Calculated properties

formula & space group & case & theory & C$_{Q}$(¹⁴N) [MHz] & integrated spin magnetization in the atom's Voronoi volume [electrons] \\
\hline
wurtzite GaN & No. 186 & Pd-on-Ga substitution (Pd$_{\mathrm{Ga}}$), charge +1, spin 1, about C3v symmetry, nucleus: N with 1 Pd at 1.97 Å and 3 Ga at 2.00 Å, 1.97 Å from the atom with the most spin & r2SCAN on HSE06 geometries & 3.83 & 0.033 \\